Computed values

Q: What does DFT (r2SCAN) give for Ga on Nb's site in amorphous NbN (mean over sites) (remark: not checked against measurements; a learned potential made the glass; some hops end in hardly any well; only 2 sites gave a value; sites were chosen for an easy hop of the host's atom)?
A: The migration energy for exchange with a neighbouring Nb vacancy is 0.28 eV.